According to DFT-HSE06, Sr2UN3Cl in P-6m2 has a calculated band gap of 2.06 eV. According to DFT-r2SCAN, Ag2Sn in Cmcm has a formation energy of 0.08 eV per atom. At the r2SCAN+rVV10 level, potassium gold antimonide (K₂AuSb) in No. 194 shows a volume of 30.7 Å³ per atom. According to DFT-HSE06, francium lanthanum oxide (FrLaO₂) in No. 152 has a static dielectric constant of 11.1. According to DFT-r2SCAN, TbNiPdP2 in I-4m2 has a volume of 15.3 Å³ per atom. At the r2SCAN+rVV10, averaged at 300 K level, manganese aluminum telluride (MnAl₂Te₄) in No. 82 shows a mean hole mass of 1.53 mₑ. At the r2SCAN+rVV10 level, IrI₂Cl in No. 12 shows a lowest optical vibration at Γ of 56 cm⁻¹ and a highest vibration at Γ, with the longitudinal shift of 289 cm⁻¹. At the DFT-r2SCAN level, MgScAl3SiN6 in P21 shows a calculated band gap of 2.79 eV.